Calculated properties

DFT (r2SCAN) run on Ca2LaCP (space group P4mm), -1.5% biaxial strain in the (001) plane finished: atomic volume = 25.3 Å^3/atom
DFT (LDA) run on hexagonal TaMoSe4 (space group P-6m2, no. 187) finished: DOS within ~0.2 eV of EF = 0.445 states/eV per atom
DFT-PBE run on layered LiCoO2 (space group R-3m) (remark: doubtful) finished: average high-frequency dielectric constant = 8.434, isotropically averaged refractive index n(λ → ∞) = 2.904
rVV10 run on rhombohedral Hf2Si3C3Sn2 (space group R3m, no. 160) (remark: doubtful: it includes the strain energy of another functional's geometry) finished: ΔHf = 0.33 eV per atom